DFT results

Calculations on the (010) surface of TiAg2Cu3Al4 [Cm] (8.3 Å film) with WC yield a vacuum work function of 4.13 eV.

Calculations on a (010)-oriented Sc6SeS5 surface [No. 12] (film thickness 11.0 Å) with r2SCAN+SOC yield a vacuum work function of 2.77 eV.